Simulation summary

## amorphous gallium-zinc oxide (1:2 Ga:Zn), Ga atom (neighbours O at 1.86, 1.89, 2.07 and 2.10 Å; H at 1.67 Å; nearest metal Zn at 2.83 Å; 1.67 Å from the defect) at an O vacancy holding one H (charge +1; as H on metal; the missing O was bonded to 1 Ga and 3 Zn; nearest metals Ga at 1.9 Å, Zn at 2.0 Å, Zn at 2.5 Å, Zn at 2.6 Å and Zn at 3.5 Å)
r²SCAN ΔSCF results
remark: not checked against measurements; a learned potential made the glass; without the cell's charged background, about 0.2 eV higher per unit of positive charge
core-level Ga 2p binding-energy shift (relative to its element's mean in the defect-free film): 0.24 eV

## Hf–O bond rupture upon OH⁻ attack on the Hf-silicate model compound Hf(OSiH₃)₂(OH)-OSiH₃ in aqueous media, reactants plus 3 explicit H2O, etchant conc. 1 M, hydrolysis route
ωB97M-V/SMD//B3LYP-D4 results
remark: this method missed its lab check; the metal has fewer neighbors than in many solids, so may react far more easily than its film; the metal may hold too few waters; ωB97M-V's barriers on metals are below measured ones; forms with a further bridge, which can be much lower, were left out
Gibbs energy barrier at 25 °C (largest rise from the reactants or any minimum reached first): 61.2 kJ/mol
log10 of the Eyring rate per bond in s⁻¹ (25 °C, 1 mol/L of etchant): 2.1